We ran r2SCAN-D4//ωB97X-D3(BJ) on the gas-phase dissociation NbO(OMe)2 → NbO(OMe) + OCH3 (remark: not checked against measurements) and found that its D_0 is 4.72 eV.

We ran ωB97M-V//ωB97X-D3(BJ) on the gas-phase dissociation SO(OH) → SO + OH (remark: not checked against measurements) and found that its D_0 is 2.92 eV.

When the gas-phase dissociation BF2(NH3) → BF2 + NH3 is calculated with ωB97M-V//ωB97X-D3(BJ) (remark: not checked against measurements), the D_0 is 0.75 eV.

When the gas-phase dissociation WBr2 → WBr + Br is calculated with B2GP-PLYP-D3(BJ)//ωB97X-D3(BJ) (remark: not checked against measurements), the D_0 is 4.00 eV.

We ran CCSD(T)//ωB97X-D3(BJ) on H atom loss from gaseous C2H to form C2 (parent molecule: ethynyl radical) (remark: not checked against measurements) and found that its D_0 is 4.87 eV.

When the gas-phase dissociation AlH3(NCMe) → AlH3 + MeCN (NCMe: acetonitrile) is calculated with PBE0-D3(BJ)//ωB97X-D3(BJ) (remark: not checked against measurements), the D_0 is 0.92 eV.

We ran B2GP-PLYP-D3(BJ)//ωB97X-D3(BJ) on the gas-phase dissociation B(allyl)Cl2 → BCl2 + allyl (remark: not checked against measurements) and found that its D_0 is 3.77 eV.

We ran CCSD(T)//ωB97X-D3(BJ) on Br atom loss from gaseous MnBr(CO)2 to form Mn(CO)2 (remark: not checked against measurements; spin-contaminated) and found that its D_0 is 3.71 eV.

When Cl atom loss from gaseous ZnClBr to form ZnBr is calculated with ωB97M-V//ωB97X-D3(BJ) (remark: not checked against measurements), the D_0 is 4.37 eV.

When cleavage of the GaCl3–C2H4 bond in gas-phase GaCl3(C2H4) is calculated with r2SCAN-D4//ωB97X-D3(BJ) (remark: not checked against measurements), the D_0 is 0.48 eV.

When the gas-phase dissociation GeH2(thf) → GeH2 + THF (thf: tetrahydrofuran) is calculated with ωB97M-V//ωB97X-D3(BJ) (remark: not checked against measurements), the D_0 is 0.75 eV.

We ran r2SCAN-D4//ωB97X-D3(BJ) on F atom loss from gaseous XeF2 to form XeF (remark: not checked against measurements) and found that its D_0 is 2.33 eV.